* Br2 adsorbed on Si-terminated tetragonal MoSi2(112): detailed balance with unit sticking on optB88-vdW//rev-vdW-DF2 (remark: the same calculation in rev-vdW-DF2 missed its lab check on binding energies) common logarithm of the desorption rate coefficient k_des in s⁻¹ at 200 °C -0.1, common logarithm of the desorption rate coefficient k_des in s⁻¹ at 300 °C 2.5, common logarithm of the desorption rate coefficient k_des in s⁻¹ at 400 °C 4.3
* CH3CH2OH_ads on rhodium (111): detailed balance with unit sticking on r2SCAN+rVV10//rev-vdW-DF2 (remark: the same calculation in rev-vdW-DF2 missed its lab check on binding energies; the slab's lower magnetic state isn't used) common logarithm of the desorption rate coefficient k_des in s⁻¹ at 200 °C 6.8, common logarithm of the desorption rate coefficient k_des in s⁻¹ at 300 °C 8.4, common logarithm of the desorption rate coefficient k_des in s⁻¹ at 400 °C 9.5